ordered PbS0.75Se0.25 (001) surface (Pmmn), film thickness 16.8 Å by MS0 -> EA 3.52 eV
CdCaBaSb2 (100) surface (Cmc2_1), film thickness 4.7 Å by HSE -> calculated smallest direct gap 1.340 eV
AgLuCs2Cl6 (Fm-3m), neutral Cs vacancy defect, periodic cell with 40 atoms by PBEsol+D3(BJ) (remark: doubtful: the moment doesn't fit the electron count, so bands are partly filled on this k-mesh) -> total spin moment ms of the cell 0.837 Bohr magnetons, largest local magnetic moment (spin contribution) 0.088 Bohr magnetons
Ni4CoO8 (C2/m), Pd at the Ni position (site 3 of 3), site fraction 1/8 by r²SCAN -> a 9.825 Å, unit-cell parameter b 5.695 Å, lattice parameter c 5.685 Å, mean distance between the dopant and its 6 nearest neighbours 1.983 Å, ΔV_atom/V_atom 2.364 %
Zr4BTe4 (C2/m) by GGA-PBEsol -> lowest Γ-point phonon frequency excluding acoustic modes (imaginary reported as negative) 67.22 1/cm
RhRuBa2Ge2 (P-4m2), Ni at the Rh position, site fraction 1/4 by LDA (remark: doubtful: it includes the strain energy of another functional's geometry) -> energy of substitution 0.77 eV
Ti2Hf4SiGe3 (Amm2) by HISS -> volume 17.5 Å³ per atom
Li2TeF6 (10-10) surface (P-31m), film thickness 13.1 Å by HSEsol -> calculated smallest direct gap 5.508 eV
Pt4SeS3O16 (Imm2) by HSE (remark: doubtful: the cell and its end members may not have kept one structure) -> enthalpy of mixing ΔH_mix from the Cmcm end members PtSeO4 and PtSO4 1.845 meV/atom
SnHgK2Se4 (I-42m), Bi at the Hg position, site fraction 1/4 by PET-OMat-S (machine-learned potential) -> energy of substitution 0.26 eV
Cd2Zn5Te7 (P1), Al substituting for Zn (site 2 of 5), 1 in 10 by HSE (remark: doubtful: it includes the strain energy of another functional's geometry) -> energy of substitution 1.46 eV
Ga3TeSeS (Cm) by r²SCAN (remark: doubtful: it includes the strain energy of another functional's geometry) -> ΔEf -0.62 eV per atom
SnAgPd2 (Fm-3m) by LAK -> ΔEf -0.30 eV per atom
SnCuAgTe3 (010) surface (P2_1/m), film thickness 6.4 Å by HISS -> calculated smallest direct gap 0.509 eV
AuV4C2S (P-6m2), neutral S-on-Au antisite, 32-atom cell, chemical potentials of the pure elements by r²SCAN -> E_f -0.52 eV
PdKH (100) surface (Cmcm), film thickness 5.4 Å by HISS+SOC (remark: doubtful: it includes the strain energy of another functional's geometry) -> surface energy 0.29 J/m²